{"compound": "Ti solutes at the symmetric Σ11 (113)[1-10] tilt boundary in fcc Rh", "system": "solute coverage of 1.19 nm⁻²", "method": "RPBE", "remark": "the same calculation in r2SCAN missed its lab check", "energy change on moving the solute from its most stable bulk Rh site to the most stable segregation site (negative if bound) [eV]": -0.04}